First-principles data

crystal & space group & case & theory & remark & formation energy [eV] \\
\hline
Ga8P3As5 & Cm & neutral P vacancy (site 1 of 3), 32-atom cell, from the pure elements & r2SCAN meta-GGA & - & 3.47 \\
Ti2Fe2Rh2GaAl & P-4m2, no. 115 & neutral antisite Ti on the Fe sublattice (Ti_Fe), vs. pure elements, 32 atoms/cell & GAM & doubtful: it includes the strain energy of another functional's geometry & 1.01 \\
MnGa2S2Se2 & P1, no. 1 & neutral S interstitial (S_i), vs. pure elements, 35 atoms/cell & r2SCAN+rVV10 & doubtful: it includes the strain energy of another functional's geometry & 1.25 \\
ZrRhAs & P31m, no. 157 & neutral As vacancy defect (Vac_As) (next to 3 Rh and 6 Zr), vs. pure elements, 27 atoms/cell & PET-OMAD-S (machine-learned potential) & - & 3.53 \\
Cd4Sn5GeO16 & P-1, no. 2 & neutral Sn interstitial (Sn_i), vs. pure elements, 26 atoms/cell & r2SCAN+rVV10 & doubtful: it includes the strain energy of another functional's geometry & 0.52 \\
ScTaC2 & Pmmn, no. 59 & neutral Sc vacancy defect (Vac_Sc), vs. pure elements, 32 atoms/cell & r2SCAN meta-GGA & - & 7.84 \\
NbWMo2Se8 & Imm2 & neutral Se vacancy (site 1 of 4), 24-atom cell, from the pure elements & r2SCAN meta-GGA & doubtful: it includes the strain energy of another functional's geometry & 2.46 \\
MnCoNi6 & C2/m & neutral Co vacancy, 32-atom cell, from the pure elements & PET-OMat-S (machine-learned potential) & - & 1.64 \\
In2GaAlP4 & Amm2, no. 38 & neutral In vacancy defect (Vac_In), vs. pure elements, 32 atoms/cell & DFT-LDA & doubtful: it includes the strain energy of another functional's geometry & 4.47 \\
PtNiPb2O6 & R3, no. 146 & neutral Pb vacancy defect (Vac_Pb) (site 1 of 2), vs. pure elements, 40 atoms/cell & r2SCAN meta-GGA & not the ground state & 3.48 \\
MgTi4O8 & I-4m2, no. 119 & neutral O vacancy defect (Vac_O) (3-fold site), vs. pure elements, 26 atoms/cell & HSE06 hybrid DFT & doubtful: it includes the strain energy of another functional's geometry & 5.65 \\
TiPdZnAl & F-43m, no. 216 & neutral Al vacancy defect (Vac_Al), vs. pure elements, 32 atoms/cell & r2SCAN meta-GGA & - & 1.47 \\
Ge11Si & R3, no. 146 & neutral Ge vacancy defect (Vac_Ge) (site 6 of 7), 48-atom host supercell, Si-rich regime & SevenNet-0 (machine-learned potential) & - & 1.18 \\
Ti5GaSb2 & I4/mcm & neutral Sb vacancy, 32-atom cell, from the pure elements & BEEF-vdW & doubtful: it includes the strain energy of another functional's geometry & 3.48 \\
Sc3ZrN4 & Cmmm, no. 65 & neutral N vacancy defect (Vac_N) (next to 4 Sc and 2 Zr), vs. pure elements, 32 atoms/cell & DFT (PBEsol) & - & 4.13 \\
Ba5Sr4 & I4/mmm, no. 139 & neutral Sr vacancy defect (Vac_Sr), 27-atom host supercell, Ba-rich regime & DFT (PBEsol) & - & 0.95 \\
Sr2Au6AgZn & C2/m & neutral H interstitial, 30-atom cell, from the pure elements & DFT (PBEsol) & - & 0.10 \\
Mg2CdZn2O5 & R-3m & neutral H interstitial, 40-atom cell, from the pure elements & DFT (PBEsol) & - & 1.74 \\
RbCuC2 & P42/mmc, no. 131 & neutral C vacancy defect (Vac_C), vs. pure elements, 32 atoms/cell & r2SCAN meta-GGA & - & 3.88 \\
Zr5Sn3S & P63/mcm & neutral S vacancy, 36-atom cell, from the pure elements & r2SCAN meta-GGA & - & 2.87 \\
Mg4GaSn3 & P4/mmm, no. 123 & neutral Sn vacancy defect (Vac_Sn) (site 1 of 2), vs. pure elements, 32 atoms/cell & r2SCAN+SOC & doubtful: it includes the strain energy of another functional's geometry & 0.22 \\
KTlAu2Te2 & P-3m1 & neutral Au vacancy, 24-atom cell, from the pure elements & mBEEF & doubtful: it includes the strain energy of another functional's geometry & 0.42 \\
Ba6RhPd & C2/m, no. 12 & neutral Ba vacancy defect (Vac_Ba) (site 1 of 2), vs. pure elements, 32 atoms/cell & PET-MAD-S 1.6 (machine-learned potential) & - & 1.61 \\
Y4Ga3Al & Pmm2, no. 25 & neutral Al interstitial (Al_i), vs. pure elements, 32 atoms/cell & PET-OMat-S (machine-learned potential) & doubtful: a label or description may not fit the structure that was computed & 0.69 \\
La3Au2Ag3 & P-62m & neutral H interstitial, 24-atom cell, from the pure elements & SevenNet-0 (machine-learned potential) & - & -0.53 \\
Zn6S3Se2Te & Cm & neutral Zn vacancy (next to 1 S, 1 Se and 2 Te), 36-atom cell, from the pure elements & DFT-LDA & doubtful: it includes the strain energy of another functional's geometry & 2.27 \\
In2GaAl3P6 & Pm, no. 6 & neutral In interstitial (In_i), vs. pure elements, 24 atoms/cell & WC & doubtful: it includes the strain energy of another functional's geometry & 3.38 \\
Au7Ag2 & P-31m, no. 162 & neutral Au vacancy defect (Vac_Au) (next to 2 Ag and 10 Au), 27-atom host supercell, Au-rich regime & r2SCAN meta-GGA & - & 0.58 \\
BaAg2Sn3 & P6/mmm & neutral Ba vacancy, 36-atom cell, from the pure elements & r2SCAN meta-GGA & doubtful & 2.76 \\
HfMoCr4 & F-43m, no. 216 & neutral Cr vacancy defect (Vac_Cr), vs. pure elements, 24 atoms/cell & BEEF-vdW & - & 2.49 \\
Ag12CuIn3 & P4/mmm & neutral In interstitial, 32-atom cell, from the pure elements & r2SCAN+rVV10 & doubtful: it includes the strain energy of another functional's geometry & 2.64 \\
CuIn2Se3Cl & P1 & neutral Cu vacancy, 35-atom cell, from the pure elements & DFT-LDA & doubtful: it includes the strain energy of another functional's geometry & 1.06 \\